crystal  space group  functional  result
cubic Hf3NbFe2  No. 227  r²SCAN  V/N 17.8 A^3/atom
tetragonal Hf3Ti2Co2Pd13  No. 123  PBEsol+DMFT at 600 K with a fixed double counting, paramagnetic  paramagnetic DMFT band gap 0.0 eV; DFT+DMFT mass enhancement factor 1.56; linear specific-heat coefficient γ (DMFT, per f.u.) 28.4 mJ/(mol K²); largest instantaneous local magnetic moment along one axis from DMFT 1.61 μB; largest long-lived local moment along one axis in paramagnetic DMFT 0.46 μB